First-principles data

| crystal | theory | remark | energy of a form that breaks surface bonds, relative to the lowest intact form [eV] |
|---|---|---|---|
| 6-atom Al cluster on H-passivated Si(111) with one H per surface Si atom | r2SCAN+rVV10 | this method missed its lab check; reactions weren't searched for, so a lower one may exist | -2.53 |